Computed values

Within PET-OMat-S (machine-learned potential), hexagonal Pd2Ge is found to have a shear modulus (Hill average) of 35.24 GPa, a Young's modulus (Hill average) of 97.99 GPa, an elastic constant C11 of 201.8 GPa, an elastic constant C12 of 131.5 GPa, an elastic constant C13 of 141.7 GPa and an elastic constant C33 of 144.5 GPa.
Within SOGGA, RaZnPF (P4/nmm) is found to have a computed band gap of 0.26 eV.
A neutral Pd vacancy in Pt3Pd2Zn4 (P-3m1) (36-atom cell, from the pure elements) was studied in r²SCAN, where its formation energy equals 1.15 eV.
Hf2Zr2NbN5 (I4mm) was studied in r²SCAN, where its formation energy equals -1.76 eV per atom.
Within SCAN+rVV10, an isolated sheet of Bi2Sb4STe8 (Cm) (1 layer thick) is found to have an ionization potential of 5.14 eV.
Na5PO4Te (P4/nmm) was studied in MACE-MPA-0+D3(BJ) (machine-learned potential), where its volume equals 18.3 Å³ per atom.
a LaCrOSe2(010) slab (C2/m) (slab thickness = 5.8 Å) was studied in r2SCAN+rVV10, where its electron affinity equals 3.49 eV.
A Zn_Mg center in Ba2MgMoO6 (Fm-3m) (1-in-4 replacement) was studied in BEEF-vdW, where its substitution energy equals 3.11 eV.
The (100) surface of LiMgBN2 (I-4m2) (7.6 Å film) was studied in HSE, where its mean distance to the nearest neighbour equals 1.605 Å, its distance between the film's outermost nuclei equals 5.762 Å and its shortest distance between two atoms equals 1.317 Å.
a Ca3Ag2Zn(110) slab (P4/mmm) (slab thickness = 10.2 Å) was studied in GGA-PBEsol, where its density of states within about 0.2 eV of the Fermi level equals 0.819 states/eV per atom.
a SrHOBr(11-20) slab (P6_3mc) (slab thickness = 4.1 Å) was studied in HSE, where its ionization potential equals 7.25 eV.
In2MnMoO6 (R3) was studied in OFR2, where its density of states within about 0.4 eV of the Fermi level equals 0.292 states/eV per atom, its spin polarisation near the Fermi level equals 96.46 % and its largest spin moment on one atom equals 4.313 μB.